Computed values

Formula & Space group & System & Method & Remark & Result \\
\hline
wurtzite zinc oxide & P63mc & pair made of an O vacancy and Zn-site Li (VO–LiZn), charge +1, atom: Zn with 3 O at 1.89 to 1.90 Å, 2.4 Å from the defect & r2SCAN meta-GGA & - & QTAIM atomic charge of Zn in the ground state 1.20 e; Zn Bader charge variation ΔQ with respect to the perfect lattice -0.07 e \\
one-atom-thick Ag film lattice-matched to Mo(110) & - & - & DFT (PBEsol) & the clean slab's structure differs between functionals; the added element's arrangement is assumed & vacuum work function 4.59 eV \\
free pair of neutral oxygen and thallium atoms & - & most stable electronic state found, E = 0 for the dissociated atoms & scalar-relativistic Hartree-Fock & not checked against measurements; lacks spin-orbit coupling, which matters here & interaction potential at an internuclear distance of 1.4 Å 10.14 eV; interaction potential at an internuclear distance of 1.5 Å 5.512 eV; interaction potential at an internuclear distance of 1.6 Å 2.711 eV; interaction potential at an internuclear distance of 1.8 Å -0.010 eV \\
NH-adsorbed hydroxylated α-Al2O3 (0001) surface, 15.3 bridging OH groups/nm² & - & adsorbed without dissociation, 0.73/nm² & r2SCAN+rVV10 & at best metastable, as a reacted form is lower in r2SCAN+rVV10 & Q_Bader(adsorbate), net -0.37 e; change in vacuum level on adsorption 0.51 eV; absolute net spin population of the adsorbate from Hirshfeld analysis 0.00 μB \\
silicon (001) (clean, 2x1 reconstruction) & - & band of the umbrella of SiH3 bonded to Si (one mode per cell) at the reacting site after the step Si2H6(g) → Si2H5* + H* (at neighbouring atoms of two dimers in one row (bare Si and bare Ge)), 2.4 nm² supercell & rev-vdW-DF2 & the product may have lower forms & wave number (harmonic) 825 cm^-1 \\
hydrogenated amorphous silicon, with 10% H (modelled as H12Si108) & - & reaction Si-H + HF → Si-F + H2 of one molecule with one Si-H bond, at one 1.49 Å bond picked for a low transition state, with the attacked Si bonded to H at 1.49, H at 1.49, Si at 2.30 and Si at 2.30 Å, and the leaving H to Si at 1.49 Å, the 2nd of 2 such & rev-vdW-DF2 on r2SCAN+rVV10 geometries & barely checked against measurements; a learned potential made the glass; other bonds change too; some cells of the glass have a lower form; probably about 0.2 eV too low, to judge by coupled cluster on molecules; the highest of 2 saddles & E(TS) − E(free molecule) − E(empty glass) 1.01 eV \\
tetragonal (P42/nmc) Hf0.5Zr0.5O2 with Si on 12.5% of the cation sites & - & stress-free, one quasi-random Hf14Zr14Si4O64 cell & r2SCAN+rVV10 & not checked against measurements; the tetragonal cell is distorted, and is tetragonal only on average & shortest pseudocubic lattice parameter 5.003 Å; middle pseudocubic lattice parameter 5.053 Å; longest pseudocubic lattice constant 5.228 Å \\
zirconium nitride (ZrN) & Fm-3m & isolated 0.4 nm thick (111) slab, 3-atomic-layer slab, Zr termination on both surfaces, 300 K, current ∥ [1-21] & r2SCAN meta-GGA & not checked against measurements; magnetic here, unlike the bulk, perhaps spuriously & ballistic conductance per unit width at E − E_F = -0.2 eV 4.91 G₀/nm; ballistic conductance per unit width at E − E_F = -0.1 eV 5.12 G₀/nm; ballistic conductance per unit width at E − E_F = +0.1 eV 5.82 G₀/nm; ballistic conductance per unit width at E − E_F = +0.2 eV 6.41 G₀/nm \\
aqueous conversion of [Hf(C6H5O7)(OH)3]²⁻ (distorted octahedral, singlet, ligand bound by 1 alcohol OH and 2 carboxyl O, protonated at coordinated alcohol O) to [Hf(C6H5O7)(OH)3]²⁻ (octahedral, singlet, ligand bound by 1 alcohol O and 2 carboxyl O, protonated at carboxyl O) & - & ligand, in any protonation state: citrate & LC-ωPBE-D3(BJ)/SMD//B3LYP-D4 with no outer waters & not checked against measurements & standard Gibbs energy difference (products − reactants) at 25 °C -1.5 kJ/mol \\
gaseous InCl(NH3) & - & name: amminechloroindium & ωB97M-V without VV10//ωB97X-D3(BJ) & - & dipole moment μ 4.60 D \\
gaseous [Cd(OH)2]2 & - & - & PBE0-D3(BJ) & a structure keeps a stray imaginary mode & μ 0.21 D; HOMO energy level -7.69 eV; theoretical HOMO–LUMO gap 5.83 eV; ZPVE 136.4 kJ/mol; S⦵(298 K) 453 J/(mol K); harmonic wavenumber of the strongest infrared band 567 cm^-1 \\
CH3CH2CH3/IrAl(110) with mixed Al/Ir termination & - & - & detailed balance with unit sticking on r2SCAN+rVV10//rev-vdW-DF2 & the same calculation in rev-vdW-DF2 missed its lab check on binding energies & log10(k_des/s⁻¹) at 200 °C 10.9; log10(k_des/s⁻¹) at 300 °C 11.6; log10(k_des/s⁻¹) at 400 °C 12.0 \\